| Crystal | Space group | Functional | Energy of mixing from B5N4P and B5N4As in the I-4m2 structure [meV/atom] |
|---|---|---|---|
| B10N8AsP | C222, No. 21 | r2SCAN | 1.088 |